DFT results

TiPd3 (#59), biaxially strained by -1.5% in the (001) plane by GGA-PBEsol => energy relative to the unstrained cell 7.212 meV/atom, mean in-plane stress, positive in tension -5.144 GPa